Computed values

non-crystalline MoO3 bearing 4.1 surface OH per nm² as a stand-in for the native oxide of Mo metal in comparison with non-crystalline SiO2 bearing 4.1 surface OH per nm², initial uptake of bis(cyclopentadienyl)dihydridomolybdenum with no inhibitor, precursor at 10 Pa | transition-state theory on rev-vdW-DF2//r2SCAN+rVV10 (no better than guessing on published processes) (remark: this method missed its lab check on sticking probabilities; first steps on ideal surfaces, not a film's selectivity; one patch of a glass that a learned potential made; the limits are for a further step that takes 1 s or no time; the slab has a lower form; this approach missed its lab check on selectivity; uptake on SiO2 may be too high; uptake on oxidised Mo is rough) | log₁₀ of uptake rate on oxidized Mo over SiO2 (lower limit, 150 °C): -5.1 | log₁₀ of uptake rate on oxidized Mo over SiO2 (lower limit, 250 °C): -6.7 | log₁₀ of uptake rate on oxidized Mo over SiO2 (lower limit, 350 °C): -5.8 | log10 of the oxidized-Mo/SiO2 uptake rate ratio, upper limit, at 150 °C: 7.5 | log10 of the oxidized-Mo/SiO2 uptake rate ratio, upper limit, at 250 °C: 6.9 | log10 of the oxidized-Mo/SiO2 uptake rate ratio, upper limit, at 350 °C: 6.3